First-principles data

the gas-phase dissociation SnH(vinyl)⁺ (rearranged) → Sn(vinyl) + H⁺ was studied in ωB97M-V//ωB97X-D3(BJ) (remark: not checked against measurements), where its 0 K dissociation energy equals 9.48 eV.
Within HSE06, a near-interface Ga dangling bond backed by three N, Al2SiO5 on GaN(0001) (0.8 Å into the GaN from interface 1, the Ga face, (0001), of GaN against Al2SiO5) (remark: one site in one model; one charge is only metastable; this method failed its lab check on Si and SiC) is found to have a thermodynamic charge transition level ε(0/-1) referenced to the GaN valence band maximum of 3.53 eV.
Within HSE06 on r2SCAN geometries, an O atom (bonded to 3 In and 1 Zn; 3.82 Å from the defect) at an O vacancy holding two H (charge 0; as two H on metals; the missing O was bonded to 2 In and 2 Zn; nearest metals In at 2.1 Å, Zn at 2.2 Å, Zn at 2.3 Å, In at 2.3 Å and Zn at 3.3 Å) in amorphous InZnO_x (In/Zn = 2/1) (remark: such values missed their lab check; a learned potential made the glass) is found to have an electric quadrupole coupling constant C_Q of the O-17 nucleus of 3.33 MHz.
the reaction Al(Me-amd)(CH3)2* → Al(CH3)2* + Me-amd* on Ni(111) (Me-amd: N,N'-dimethylacetamidinate) was studied in harmonic transition-state theory on optB88-vdW//rev-vdW-DF2 (remark: the same calculation in rev-vdW-DF2 missed its lab check on barriers), where its log10 of the rate constant of the forward reaction in s⁻¹ at 200 °C equals 9.1, its log10 of the rate constant of the forward reaction in s⁻¹ at 300 °C equals 9.8, its log10 of the rate constant of the forward reaction in s⁻¹ at 400 °C equals 10.3, its base-10 logarithm of the per-site reverse rate constant in s⁻¹ at 300 °C and unit coverages equals 11.2 and its log10 of the reactive sticking coefficient at 300 °C equals 0.0.
Within harmonic transition-state theory on rev-vdW-DF2, the reaction HCl* → Cl* + H* on Rh(111) precovered with 7.0 Cl per nm² (1.01 nm² cell) (remark: this method missed its lab check on clean surfaces' barriers) is found to have a log10 of the rate constant of the forward reaction in s⁻¹ at 200 °C of 8.6, a log10 of the rate constant of the forward reaction in s⁻¹ at 300 °C of 9.2, a log10 of the rate constant of the forward reaction in s⁻¹ at 400 °C of 9.6 and a base-10 logarithm of the per-site reverse rate constant in s⁻¹ at 300 °C and unit coverages of 7.9.
Within transition-state theory on rev-vdW-DF2//r2SCAN+rVV10, the reaction O-H* + MoF6 → O-MoF5* + HF at a full inhibitor layer of (dimethylamino)trimethylsilane (bound by SiMe3(NMe2) + H* → SiC3H9* + C2H7N; 2.8 per nm²) on amorphous SiO2 with 4.1×10¹⁴ OH/cm² (1.45 nm² cell, gas at 10 Pa) (remark: not checked against measurements; one patch of a glass that a learned potential made; the slab has a lower form; with estimated vibrations) is found to have a base-10 logarithm of the unimolecular rate constant from the adsorbed state in s⁻¹ at 400 °C of -2.5.
the gas-phase reaction GeH2(NMe3) → GeH2 + NMe3 was studied in ωB97M-V//PBE0-D3(BJ) (remark: not checked against measurements), where its enthalpy of bond dissociation at 298 K equals 115.1 kJ/mol, its Gibbs energy change on reaction at 298 K and 1 bar equals 70 kJ/mol, its Gibbs energy change on reaction at 500 K and 1 bar equals 40 kJ/mol and its Gibbs energy change on reaction at 700 K and 1 bar equals 11 kJ/mol.
Within r2SCAN+rVV10//rev-vdW-DF2, CCCCC(a) → CCC(a) + C2(a), Al3Sc(111), Al/Sc termination (remark: not checked against measurements; the surface itself rearranges) is found to have a ΔE of reaction with adsorbates at infinite separation of -0.28 eV.
Within CCSD(T)//ωB97X-D3(BJ), the gas-phase dissociative electron attachment e⁻ + ZrCpH2 → ZrCpH + H⁻ (remark: not checked against measurements) is found to have an E_th (thermochemical, 0 K) of 2.26 eV.
An O atom (bonded to 3 In and 1 Zn; 3.45 Å from the defect) at interstitial H (charge -1; as a hydroxyl; nearest metals Ga at 2.6 Å, In at 2.7 Å, In at 2.7 Å, In at 2.9 Å and Zn at 3.0 Å) in InGaZnO4 in a low-density amorphous state at 5.24 g/cm³ was studied in HSE06 on r2SCAN geometries (remark: such values missed their lab check; a learned potential made the glass; metals trap two of the electrons, and in HSE06 such forms are almost never as stable as charge +1; includes a lasting rearrangement of the glass), where its electric quadrupole coupling constant C_Q of the O-17 nucleus equals -3.13 MHz.
Hf(MeCp)2Me(OMe) adsorbed on amorphous Si3N4 with 4.3 NH2 and 4.3 NH per nm² (coverage 0.43 per nm², intact) was studied in r2SCAN+rVV10 (remark: one small patch, and a learned potential made the glass; the surface is metastable, as it has a lower form), where its adsorbate net charge from Bader analysis equals -0.03 e and its E_vac(after adsorption) − E_vac(before adsorption) equals 0.12 eV.
Bi1 Pd1 (Cmc21, #36) (r2SCAN structure, axes b < a < c) was studied in r2SCAN + Boltzmann transport with a constant mean free path (remark: this method missed its lab check; the bands' parts of the mean Hall coefficient nearly cancel, so unequal scattering could change even its sign), where its weak-field ordinary Hall coefficient at 295 K with the magnetic field along the a axis equals 0.253 ×10⁻¹⁰ m³/C, its ordinary Hall coefficient R_0 at 295 K in a weak field parallel to b (negative for electron-like carriers) equals 2.00 ×10⁻¹⁰ m³/C, its ordinary part of the weak-field Hall coefficient at 295 K for H//c (R_H < 0 if electron-like) equals 1.10 ×10⁻¹⁰ m³/C and its ordinary R_H at 295 K (low-field limit, directional average, negative if electron-like) equals 1.12 ×10⁻¹⁰ m³/C.
A C atom (bonded to 3 H and Si; one of 3 alike) of intact adsorbed SiMe3(NMe2) on bare monoclinic ZrO2(-111) (coverage 0.75 per nm²) was studied in PBEsol ΔSCF on r2SCAN+rVV10 geometries (remark: its lab check passed, but had no case like this), where its C 1s core ionization energy (relative to the vacuum level of the surface with no adsorbate, calibrated using one experimental peak) equals 289.85 eV.
one Y atom on free-standing monolayer h-BN with a 21.8° tilt boundary of pentagons and heptagons, with B-B bonds (at the transition state for passing through) was studied in r2SCAN+rVV10, where its ΔE_def(sheet) equals 11.48 eV.
HfCl4 on W(110) bearing a (2×1) half layer of O at threefold sites (coverage 0.88 per nm², intact) was studied in vdW-DF2 (remark: not checked against measurements; partly dissociated, with a bond stretched by over 18%; at best metastable, as a reacted form is lower in r2SCAN+rVV10), where its E_slab+ads − E_slab − E_ads,free equals -1.00 eV.
MoO2I2* + Si* → MoO2I* + SiI* on Mo(321) was studied in RPBE//rev-vdW-DF2 (remark: no saddle, and the path may rise further; the top lies below the separated reactants or products), where its ΔE_max of the proposed path vs. separately adsorbed reactants equals 1.26 eV.
An O atom (neighbours Ga at 1.90 Å (which has 4 O), Ga at 1.91 Å (4 O), Ga at 1.96 Å (5 O); 2.48 Å from the defect) at an O vacancy (charge +2; the missing O was bonded to 3 Ga; nearest metals Ga at 2.3 Å, Ga at 2.4 Å, Ga at 2.7 Å, Ga at 3.0 Å and Ga at 3.3 Å) in Ga2O3 (amorphous) (1 eV broadening, energy scale calibrated to ZnO's measured peak) was studied in LAK with a full core hole on r2SCAN geometries (remark: such values missed their lab check; a learned potential made the glass), where its O K-edge onset energy (σ = 0.25 Mb) equals 532.40 eV, its spectral centroid E_c of the oxygen K-edge absorption in the range 528 to 548 eV equals 538.67 eV, its O K-edge XAS peak position (1st of 2 peaks) equals 533.5 eV and its energy of the 2nd of 2 peaks in the O K-edge XANES equals 540.3 eV.
Within RPBE at r2SCAN's lattice, a pair made of Au on a lattice site and C on a lattice site (AuSi–CSi) in silicon-I (charge -1, C3v symmetry, local vibrational mode: the only one, 2-fold degenerate) is found to have a harmonic vibrational frequency (64-site supercell, single k-point) of 684 cm^-1.
Within ωB97M-V//ωB97X-D3(BJ), the gas-phase dissociative electron attachment e⁻ + CoI2 → CoI⁻ + I (remark: not checked against measurements; a ground state's spin is unsure) is found to have an E_th (thermochemical, 0 K) of 1.30 eV.
Within PBEsol + transition-state theory with r2SCAN vibrations, Al3 Ru2 (I4/mmm, #139) (0.2 at.% excess Ru) (remark: the same calculation in r2SCAN missed its lab check on diffusion in compounds; uses lower magnetic states in which it wasn't relaxed; a lower path may exist) is found to have an E_a(Al, ⊥ c, 300 °C) for net transport, non-tracer of 1.92 eV, a log10 of the mass-transport (not tracer) diffusion coefficient of Al in cm²/s at 100 °C in the basal plane of -29.8, a log10 of the mass-transport (not tracer) diffusion coefficient of Al in cm²/s at 300 °C in the basal plane of -20.7 and a log10 of the mass-transport (not tracer) diffusion coefficient of Al in cm²/s at 400 °C in the basal plane of -18.2.
Within RPBE, the Σ17 (410)[001] symmetric tilt grain boundary in CsCl-type RhAl (remark: not checked against measurements) is found to have a work of separation of the interface of 2.98 J/m2.
Within HSE06-D3//r2SCAN+rVV10, Si2H6/wz-ZnO(10-10), hydroxylated (terminal OH: 3.0 nm⁻², bridging OH: 3.0 nm⁻², H2O: 3.0 nm⁻²) (coverage 0.75 per nm², intact) (remark: not checked against measurements) is found to have an E_slab+ads − E_slab − E_ads,free of -0.51 eV.
Within CCSD(T)//ωB97X-D3(BJ), the gas-phase electron-impact dissociative ionization e + SbOF → SbO⁺ + F + 2e (remark: not checked against measurements) is found to have an E_th (thermochemical, 0 K) of 12.69 eV.
the hydrolysis of the Si–C bond in Si(OH)3-CH2SiH3 (a cluster model of SiC or SiCO) by water in aqueous solution (4 further explicit waters, in pure water, associative path) was studied in ωB97M-V/C-PCM//B3LYP-D4 (remark: this method missed its lab check), where its Gibbs free energy barrier at 25 °C (largest rise from the reactants or any preceding minimum) equals 189.7 kJ/mol and its log10 k (Eyring, per bond, k in s⁻¹, 25 °C, pure water) equals -20.4.